Mo₅Nb₂Ti (space group I4/mmm, tetragonal)
functional: PBEsol
elastic stiffness constant C33: 388.8 GPa
elastic stiffness constant C44: 60.53 GPa
ν (Hill average): 0.346

HgB₂SnO₆ (space group R-3, rhombohedral)
functional: PBEsol
elastic stiffness constant C33: 138.7 GPa
elastic stiffness constant C44: 22.70 GPa
ν (Hill average): 0.371
longitudinal wave speed cL in a polycrystal: 5.393 km s⁻¹
polycrystalline shear wave velocity: 2.442 km s⁻¹
Debye temperature from elastic constants: 367.8 K

Bi₃TiBa (space group P6₃/mmc, hexagonal)
functional: PBEsol
elastic stiffness constant C33: 64.46 GPa
elastic stiffness constant C44: 16.04 GPa
ν (Hill average): 0.374
longitudinal wave speed cL in a polycrystal: 2.676 km s⁻¹
polycrystalline shear wave velocity: 1.199 km s⁻¹
Debye temperature from elastic constants: 129.0 K

Al₃Ni₃PtCo (space group P4mm, tetragonal)
functional: PBEsol
elastic stiffness constant C33: 224.1 GPa
elastic stiffness constant C44: 142.1 GPa
ν (Hill average): 0.337
longitudinal wave speed cL in a polycrystal: 5.733 km s⁻¹
polycrystalline shear wave velocity: 2.843 km s⁻¹
Debye temperature from elastic constants: 417.2 K

Zn₂CaTeO₆ (space group R3, rhombohedral)
functional: PBEsol
elastic stiffness constant C33: 193.4 GPa
elastic stiffness constant C44: 50.08 GPa
ν (Hill average): 0.331
longitudinal wave speed cL in a polycrystal: 6.120 km s⁻¹
polycrystalline shear wave velocity: 3.076 km s⁻¹
Debye temperature from elastic constants: 450.9 K

NiMg₂Si (space group P6₃/mmc, hexagonal)
functional: PBEsol
elastic stiffness constant C33: 106.1 GPa
elastic stiffness constant C44: 57.04 GPa
ν (Hill average): 0.217
longitudinal wave speed cL in a polycrystal: 6.733 km s⁻¹
polycrystalline shear wave velocity: 4.049 km s⁻¹
Debye temperature from elastic constants: 535.2 K

NiCrSrP₂ (space group I-4m2, tetragonal)
functional: r²SCAN
elastic stiffness constant C33: 104.8 GPa
elastic stiffness constant C44: 40.14 GPa
ν (Hill average): 0.257
longitudinal wave speed cL in a polycrystal: 5.634 km s⁻¹
polycrystalline shear wave velocity: 3.223 km s⁻¹
Debye temperature from elastic constants: 412.8 K

Al₂Cu₂Pt (space group P3m1, trigonal)
functional: PBEsol
elastic stiffness constant C33: 291.0 GPa
elastic stiffness constant C44: 48.37 GPa
ν (Hill average): 0.320
longitudinal wave speed cL in a polycrystal: 5.009 km s⁻¹
polycrystalline shear wave velocity: 2.578 km s⁻¹
Debye temperature from elastic constants: 352.3 K